Simulation summary

When a free-standing (111) slab of monoclinic (P21/c) HfO2 with 5 cation layers (1 O removed per 49 Å² of each surface, with 2 Cl added in place of each) is calculated with LDA on r²SCAN+rVV10 geometries (remark: not checked against measurements), the surface energy (mean of both faces, relative to the crystal and free HCl and H2O at 0 K) is 1.1 J/m2, the energy relative to the bulk monoclinic (P21/c) phase and free HCl and H2O at 0 K is 323.5 meV per cation, the energy change from the bare film (per O replaced by 2 Cl, taking up HCl and giving off H2O, negative if favorable) is -1.751 eV and the magnitude of the difference between its faces' vacuum levels is 0.00 eV. When a free-standing (001) slab of nonpolar orthorhombic (Pbcn) ZrO2 with 6 cation layers (indexed with a = 5.0 Å, b = 5.6 Å, c = 5.2 Å, coverage of 2 H2O per 28 Å² on each surface) is calculated with r²SCAN+rVV10 (remark: this method missed its lab check; the Pbcn crystal isn't quite a minimum; it may have no barrier to the lower form; only metastable), the surface energy (mean of both faces, relative to the crystal and free H2O at 0 K) is -0.2 J/m2.